Simulation summary

compound  symmetry  case  method  remark  energy relative to the R3m order with 14% unlike pairs [meV/atom]
ordered CdS0.2Se0.2Te0.6  No. 160  ordered, space group R3m, 29% unlike pairs  vdW-DF  doubtful: it includes the strain energy of another functional's geometry  0.836